DFT results

| Compound | Space group | Functional | Formation energy from the elements [eV/atom] |
|---|---|---|---|
| LaNi$_2$BiAs (lanthanum nickel bismuth arsenide) | P4/nmm | DFT-r2SCAN | -0.67 |
| TaOI$_2$Br | C2/m | r2SCAN+rVV10 | -1.39 |
| BaPbSn2Se4 | P2/m | r2SCAN+rVV10 | -0.94 |
| ZnRbSbTe$_3$ | Cmcm | r2SCAN+rVV10 | -0.60 |
| MgMnCl6 | C2 | r2SCAN+U+rVV10 | -1.42 |
| Y$_3$Zn$_2$Si$_3$ (yttrium zinc silicide) | Cmcm | DFT-r2SCAN | -0.68 |
| LaBa$_2$GeSe$_5$ | Cmc2$_1$ | r2SCAN+rVV10 | -1.82 |
| PbZrB$_2$O$_6$ | R-3c | DFT-r2SCAN | -2.70 |
| RbCr$_2$RhO$_8$ (rubidium chromium rhodium oxide) | C2/m | DFT-r2SCAN | -1.75 |
| Sc12In3Sn | P4/mmm | DFT-r2SCAN | -0.40 |
| La$_3$Ir$_2$Cu$_2$Ge$_4$ (lanthanum iridium copper germanide) | Immm | DFT-r2SCAN | -0.81 |
| Mg$_8$InGa$_2$ intermetallic | P-1 | DFT-r2SCAN | -0.06 |
| Ba$_3$MgFe$_2$O$_9$ (barium magnesium iron oxide) | P-3m1 | r2SCAN+U | -2.23 |
| Sc$_5$Ru$_4$Pt intermetallic | P4/mmm | DFT-r2SCAN | -0.76 |
| Mg4Au5Bi | P4/mmm | DFT-r2SCAN | -0.46 |
| Li$_2$HgZnF$_8$ (lithium mercury zinc fluoride) | C2/m | DFT-r2SCAN | -2.12 |
| Ir$_3$InB (iridium indium boride) | Pm-3m | DFT-r2SCAN | -0.13 |
| RbK₂CoO₄ | I4̄2m | r2SCAN+U | -1.30 |
| La$_{12}$Ir$_6$Sn intermetallic | Im-3 | DFT-r2SCAN | -0.68 |
| La$_3$Rh$_2$ intermetallic | R-3 | DFT-r2SCAN | -0.68 |
| Pd$_3$V$_2$S$_8$ (palladium vanadium sulfide) | Pbam | DFT-r2SCAN | -0.67 |
| Y$_3$Se$_2$ (yttrium selenide) | R-3m | r2SCAN+rVV10 | -1.64 |
| Fe3O4F2 | C2/m | r2SCAN+U | -1.79 |
| YPdSn3 | I4mm | DFT-r2SCAN | -0.40 |